Calculated properties

Formula & Symmetry & Case & Theory & Remark & Result \\
\hline
InGaZnO$_4$ & No. 10 & Os$_{Ga}$ defect, no cation disorder, lowest-energy defect geometry at each charge & DD-r2SCAN & the spin is unsure; not checked against measurements & relaxation volume of the defect with charge +1, electron chemical potential at the VBM 6.8 Å³; relaxation volume in charge state +1 with the Fermi level at the conduction band minimum 10.5 Å³; biaxial strain coefficient of the formation energy ((001) plane, tensile strain positive) in charge state +1, Fermi energy at the valence-band maximum 17 meV/%; ∂E$_{form}$/∂ε for [100] uniaxial loading with free lateral relaxation, tensile strain positive, charge +1, Fermi energy at the VBM 5 meV/% \\
hexagonal La$_2$O$_3$ & - & vanadium on the lanthanum site, lowest-energy configuration for each charge state & HSE06 & not checked against measurements & relaxation volume of the defect with charge +2, electron chemical potential at the VBM 6.0 Å³; relaxation volume in charge state +2 with the Fermi level at the conduction band minimum 7.7 Å³; biaxial strain coefficient of the formation energy ((001) plane, tensile strain positive) in charge state +2, Fermi energy at the valence-band maximum 173 meV/%; ∂E$_{form}$/∂ε for [100] uniaxial loading with free lateral relaxation, tensile strain positive, charge +2, Fermi energy at the VBM 29 meV/% \\
α-Al2O3 & R-3c & interstitial Cu, in its lowest form at each charge & DD-r2SCAN & not checked against measurements & relaxation volume of the defect with charge +2, electron chemical potential at the VBM 11.5 Å³; relaxation volume in charge state +2 with the Fermi level at the conduction band minimum 27.6 Å³ \\
TiSi & No. 62 & B bound to the Ti vacancy, B surrounded by 3 Si and 6 Ti, with matrix Si pushed off the lattice sites & r2SCAN & rough, from a coarse k-mesh & defect relaxation volume -5.5 Å³ \\
monoclinic ZrO$_2$ & - & Sn$_{Zr}$ defect, lowest-energy configuration for each charge state & DD-r2SCAN & not checked against measurements & Ω$_{rel}$ at q = 0 -0.4 Å³; slope of the defect formation energy versus biaxial strain in the (001) plane (tensile positive) for charge state 0 49 meV/%; strain coefficient of the formation energy for uniaxial stress along [100], tension positive, charge state q = 0 4 meV/% \\
bixbyite In$_2$O$_3$ & No. 206 & Ru$_{In}$ defect, lowest-energy configuration for each charge state & DD-r2SCAN & not checked against measurements & relaxation volume of the defect with charge +1, electron chemical potential at the VBM -5.7 Å³; relaxation volume in charge state +1 with the Fermi level at the conduction band minimum 0.0 Å³ \\
Ru2Al3 & I4/mmm & interstitial Al, Al-Al dumbbell on Al's site, oriented about ⟨010⟩ & r2SCAN & - & point-defect relaxation volume from a 125-site supercell calculation 23.7 Å³ \\
MgO & - & As$_{i}$ defect, most stable configuration on the diffusion path & PBEsol & not checked against measurements & relaxation volume of the defect with charge -1, electron chemical potential at the VBM 40.2 Å³; relaxation volume in charge state -1 with the Fermi level at the conduction band minimum 30.4 Å³ \\